DFT results

Compound, Symmetry, Case, Theory, Remark, Result
In2Se2S, C2/m, mobile holes (h⁺), r2SCAN + spin-orbit coupling, -, Seebeck coefficient at 600 K and a carrier concentration of 1e+18 cm⁻³ 723 uV/K; Seebeck coefficient at 600 K and a carrier concentration of 1e+19 cm⁻³ 525 uV/K; Seebeck coefficient at 600 K and a carrier concentration of 1e+20 cm⁻³ 327 uV/K; Seebeck coefficient at 600 K and a carrier concentration of 1e+21 cm⁻³ 133 uV/K
IrCaF6, R-3, -, r²SCAN, without LO-TO splitting, highest optical phonon frequency at Γ 634 cm-1
In2Ga3As3S3, Pmm2, electrons, r2SCAN + spin-orbit coupling, -, Seebeck coefficient at 600 K and a carrier concentration of 1e+18 cm⁻³ -328 uV/K; Seebeck coefficient at 600 K and a carrier concentration of 1e+19 cm⁻³ -151 uV/K; Seebeck coefficient at 600 K and a carrier concentration of 1e+20 cm⁻³ -68 uV/K
α-rhombohedral boron, -, -, r2SCAN + spin-orbit coupling, -, equilibrium electron-hole pair density of the undoped crystal at 900 K 6.1e+15 per cm³
SnIrNb, F-43m, -, HSE, -, high-frequency dielectric constant ε∞ 17.7; index of refraction 4.21; refractive index anisotropy (Δn) 0.000; sub-bandgap reflectance 0.380; electronic polarisability 12.1 Å³ per formula unit
Fe2Ba3O6, I4/mmm, -, r2SCAN+U, -, average on-site IFC (Ba) 118 N/m; average on-site IFC (Fe) 242 N/m; average on-site IFC (O) 127 N/m
BiSbF8, P21/m, -, r2SCAN+rVV10 and r2SCAN, -, Fröhlich α (electrons) 5.31; electron polaron binding energy Ep 225 meV; hole Fröhlich coupling constant 12.9; average energy of the polar longitudinal-optic modes 39 meV
wolframite-type gallium tantalate, -, -, r²SCAN, -, max. polar LO freq. 820 cm-1
ZnP4 (zinc tetraphosphide), P41212, -, HSE06 + spin-orbit coupling, -, equilibrium electron-hole pair density of the undoped crystal at 900 K 3.7e+16 per cm³
Mg4SiS6, Cc, -, r²SCAN, -, minimum Si–S interatomic distance 2.10 Å; minimum Mg–S interatomic distance 2.45 Å
reidite-type hafnium silicate, -, -, r²SCAN, -, Fröhlich α (electrons) 6.34; hole Fröhlich coupling constant 3.99; E_bind of the hole polaron 337 meV; average energy of the polar longitudinal-optic modes 80 meV
BiZnSr2N, P21/m, -, r2SCAN and r2SCAN+rVV10, -, high-frequency dielectric constant ε∞ 9.49; ε_ion 9.26; index of refraction 3.08; refractive index anisotropy (Δn) 0.887; sub-bandgap reflectance 0.260; electronic polarisability 22.4 Å³ per formula unit
GaAs (gallium arsenide), P42/mnm, mobile holes (h⁺), r2SCAN + spin-orbit coupling, "The undoped crystal's own electrons and holes change the coefficient by 10 μV/K or more up to 10¹⁸ per cm³ at 900 K, and the second set's often at heavier doping and lower temperature too. Those values hang on the gap, and on giving electrons and holes the same relaxation time. r2SCAN usually makes a gap too narrow. HSE06 gives these bands a gap of 1.24 eV", Seebeck coefficient at 300 K and a carrier concentration of 1e+18 cm⁻³ 421 uV/K; Seebeck coefficient at 300 K and a carrier concentration of 1e+19 cm⁻³ 242 uV/K; Seebeck coefficient at 300 K and a carrier concentration of 1e+20 cm⁻³ 105 uV/K; Seebeck coefficient at 300 K and a carrier concentration of 1e+21 cm⁻³ 37 uV/K
LuSF, R-3m, mobile holes (h⁺), HSE06 + spin-orbit coupling, -, maximum power factor divided by relaxation time at 300 K 6.7 ×10¹⁰ W/(m K² s); maximum power factor divided by relaxation time at 600 K 20 ×10¹⁰ W/(m K² s); maximum power factor divided by relaxation time at 900 K 33 ×10¹⁰ W/(m K² s)
CuMg2Ca2P3, P63/mmc, T = 300 K, r²SCAN, -, cubic-to-harmonic force ratio in percent at classical thermal displacements 18; four-phonon share of heat-carrying phonon scattering in per cent 6; coherences' conductivity κC as a percentage of total lattice thermal conductivity 4
Ti2ZrO6, P1, -, r²SCAN, signs depend on the cell's orientation, piezoelectric constant e31 -0.05 C m⁻²; piezoelectric constant e32 0.15 C m⁻²; piezoelectric constant e33 -0.05 C m⁻²; piezoelectric constant e34 0.09 C m⁻²; piezoelectric constant e35 -0.14 C m⁻²; piezoelectric constant e36 0.06 C m⁻²
orthorhombic strontium zirconate, Pnma, "Sr 3d core-level photoemission, reference: strontium, in space group 225", r²SCAN, -, binding energy with respect to the top of the valence band 131.06 eV; core-level ΔEb -3.14 eV; initial-state CLS -4.80 eV; BE shift due to core-hole screening 1.66 eV
V6O13, C2/m, -, r2SCAN+U, -, minimum V–O interatomic distance 1.64 Å
PbPdCa, P-62m, -, PBEsol + spin-orbit coupling, -, maximum phonon energy 25 meV
α-sodium ferrite, R-3m, -, r2SCAN+U, without LO-TO splitting, highest optical phonon frequency at Γ 550 cm-1
GaF3, R-3c, holes, HSE06 + spin-orbit coupling, "The holes are so heavy that they may hop rather than move in bands, which the calculation assumes", Seebeck coefficient at 900 K and a carrier concentration of 1e+18 cm⁻³ 945 uV/K; Seebeck coefficient at 900 K and a carrier concentration of 1e+19 cm⁻³ 747 uV/K; Seebeck coefficient at 900 K and a carrier concentration of 1e+20 cm⁻³ 549 uV/K; Seebeck coefficient at 900 K and a carrier concentration of 1e+21 cm⁻³ 350 uV/K
Al2Fe3Si4, Cmcm, -, r²SCAN, -, "dν/dP of the highest-wavenumber mode 4.2 cm-1/GPa; Gruneisen parameter of the highest phonon mode 1.67; lowest mode Grüneisen parameter γi, excluding modes below 50 cm-1 0.87; K0 190 GPa"
Co2As2O7 (cobalt pyroarsenate), Cm, -, r2SCAN+U, -, mean vibrational wavenumber of the Co sublattice 186 cm-1; mean vibrational wavenumber of the As sublattice 326 cm-1; mean vibrational wavenumber of the O sublattice 461 cm-1
ordered In0.5Ga0.5CrO3, R3, -, r2SCAN+U, without LO-TO splitting, highest optical phonon frequency at Γ 665 cm-1